First-principles data

With GGA-PBEsol, we obtain for neutral interstitial cesium in CsK2CoO2 in I4/mmm (30 atoms per supercell, pure elements as reference) a defect formation energy of 2.95 eV.

Calculations on a neutral In vacancy (site 2 of 4) in In2SeS in P63mc (48-atom cell) with r²SCAN+D3(BJ) yield an average outward displacement of the defect's nearest neighbors of 0.068 Å and a largest host-atom relaxation distance of 1.200 Å.

With PBEsol+SOC, we obtain for the (100) surface of TbRh2Ge2 in I4/mmm (8.2 Å film) a magnetization M of 1.14 Bohr magnetons per atom.

With r²SCAN, we obtain for an Y2SiSe(11-20) slab in R-3m (6.1 Å thin film) a mean density of states in a window of roughly ±0.2 eV centred on EF of 0.739 states/eV per atom.

With PET-OMat-S (machine-learned potential), we obtain for Ti3MoCo2 in Cmmm a bulk modulus of 166 GPa.

Calculations on the (110) surface of MgTiZn2 in Fm-3m (11.1 Å film) with GGA-PBEsol yield a work function Φ of 4.37 eV.

With HSE, we obtain for Sr2Ir2O7 in Fd-3m a mean density of states in a window of roughly ±0.4 eV centred on EF of 0.386 states/eV per atom, a spin polarization P close to the Fermi level of -22.61 % and a maximum local spin moment of 0.334 μB.

Calculations on antimony on the tellurium site in CuHg2GaTe4 in I-42m (1 in every 16 substituted) with HSE yield a calculated largest gap near EF of 0.393 eV and a calculated occupied-unoccupied gap of 0.000 eV.